Calculated properties

formula; space group; theory; theoretical least direct gap [eV]
La3BiO7; Cmcm; r2SCAN; 2.21